{"compound": "amorphous InGaZnO4 of low density (5.53 g/cm³)", "system": "O atom (bonded to 1 In, 1 Ga and 1 Zn at 1.84 to 2.15 Å), defect-free, quenched sample 4", "method": "HSE06 on r2SCAN geometries", "remark": "such values missed their lab check; a learned potential made the glass", "¹⁷O quadrupolar coupling constant C_Q [MHz]": 5.72}